When monoclinic Pb2Sn2TeSSe2 [No. 8] ((2,2) superlattice) is calculated with optB88-vdW (remark: doubtful: it includes the strain energy of another functional's geometry), the formation enthalpy is -0.51 eV atom⁻¹.

We ran PET-MAD-S 1.6 (machine-learned potential) on tetragonal Ca6Mg2CN [No. 123] ((1,1) superlattice) and found that its formation enthalpy is -0.18 eV atom⁻¹.

When tetragonal CrPt [No. 123] is calculated with TM, the formation enthalpy is -0.11 eV atom⁻¹.

When trigonal TiMoS2Se2 [No. 156] is calculated with rVV10, the formation enthalpy is -0.94 eV atom⁻¹.

We ran rev-vdW-DF2 on monoclinic NbAs2 [No. 12] (remark: doubtful: it includes the strain energy of another functional's geometry) and found that its formation enthalpy is -0.53 eV atom⁻¹.

We ran PBEsol on hexagonal ZnPd3 [No. 194] and found that its formation enthalpy is -0.30 eV atom⁻¹.

We ran rSCAN on Rh3Ir [I4/mmm] (remark: doubtful: it includes the strain energy of another functional's geometry) and found that its formation enthalpy is -0.02 eV atom⁻¹.

In experiments on VB (Cmcm), the formation enthalpy is -138.49 kJ/mol (298 K). When orthorhombic VB [No. 62] is calculated with LAK (remark: doubtful: it includes the strain energy of another functional's geometry), the formation enthalpy is -0.90 eV atom⁻¹.

When monoclinic In2GaAlSb2As2 [No. 8] ((4,4) superlattice) is calculated with LAK (remark: doubtful: it includes the strain energy of another functional's geometry), the formation enthalpy is -0.33 eV atom⁻¹.

We ran PET-MAD-S 1.6 (machine-learned potential) on orthorhombic Sc2ZnS [No. 63] and found that its formation enthalpy is -1.25 eV atom⁻¹.

When Y2Pt4PbGe [P-6m2] (2 + 2 superlattice) is calculated with r²SCAN, the formation enthalpy is -0.93 eV atom⁻¹.

We ran PBEsol on LaPdAl2 [Cmcm] and found that its formation enthalpy is -0.71 eV atom⁻¹.

We ran MACE-MPA-0 (machine-learned potential) on AgAuCu4 [C2/m] (2 + 2 superlattice) and found that its formation enthalpy is 0.03 eV atom⁻¹.

When monoclinic In2Ag3Au3Sb2 [No. 11] ((2,2) superlattice) is calculated with r²SCAN, the formation enthalpy is -0.03 eV atom⁻¹.

When orthorhombic Pb4Cd2Se3S3 [No. 59] ((2,2) superlattice) is calculated with HSE06, the formation enthalpy is -0.58 eV atom⁻¹.

When hexagonal La2CoNi [No. 187] ((2,2) superlattice) is calculated with WC (remark: doubtful: it includes the strain energy of another functional's geometry), the formation enthalpy is -0.04 eV atom⁻¹.

When cubic TaW3 [No. 225] is calculated with OFR2 (remark: doubtful: it includes the strain energy of another functional's geometry), the formation enthalpy is -0.09 eV atom⁻¹.

When orthorhombic LaCuZn2Ge [No. 44] is calculated with PBEsol, the formation enthalpy is -0.46 eV atom⁻¹.

When Ag3Al [Pmmn] is calculated with r2SCAN+rVV10, the formation enthalpy is -0.04 eV atom⁻¹.

When orthorhombic In3Ga3P4As2 [No. 21] ((2,2) superlattice) is calculated with LDA (remark: doubtful: it includes the strain energy of another functional's geometry), the formation enthalpy is -0.26 eV atom⁻¹.

We ran MS-B86bl on CoRhPt4 [Cmmm] (1 + 1 superlattice) (remark: doubtful: it includes the strain energy of another functional's geometry) and found that its formation enthalpy is -0.10 eV atom⁻¹.

We ran r²SCAN on tetragonal CuHg2BSe4 [No. 82] and found that its formation enthalpy is -0.20 eV atom⁻¹.

When hexagonal Ba2Co3Rh3Pb4 [No. 191] ((2,2) superlattice) is calculated with HSE06 (remark: doubtful), the formation enthalpy is -0.19 eV atom⁻¹.

We ran PBEsol on tetragonal Ti4NiPt [No. 129] ((2,2) superlattice) and found that its formation enthalpy is -0.50 eV atom⁻¹.

When Ti4CoCuAl4 [P4mm] (2 + 2 superlattice) is calculated with GAM, the formation enthalpy is -0.35 eV atom⁻¹.

We ran LDA on orthorhombic TaRh [No. 51] (remark: doubtful: it includes the strain energy of another functional's geometry) and found that its formation enthalpy is -0.43 eV atom⁻¹.

We ran HSE06 on orthorhombic Zr2Ti2IrCu [No. 25] ((2,2) superlattice) (remark: doubtful: it includes the strain energy of another functional's geometry) and found that its formation enthalpy is -0.38 eV atom⁻¹.

In experiments on Ni3Sn (P63/mmc), the formation enthalpy is -24.6 kcal/mol (MgCd3 type, 298 K). We ran LDA on hexagonal Ni3Sn [No. 194] and found that its formation enthalpy is -0.22 eV atom⁻¹.

When ZnCdC2N4 [R-3m] (1 + 1 superlattice) is calculated with LDA, the formation enthalpy is -0.14 eV atom⁻¹.

We ran PBEsol on MoPdNi2Ge2 [P4mm] and found that its formation enthalpy is -0.29 eV atom⁻¹.

We ran r²SCAN on triclinic ScGaNb2O8 [No. 2] ((2,2) superlattice) and found that its formation enthalpy is -3.00 eV atom⁻¹.

When monoclinic Pd6CuAuIn2 [No. 5] ((1,1) superlattice) is calculated with HSE06, the formation enthalpy is -0.50 eV atom⁻¹.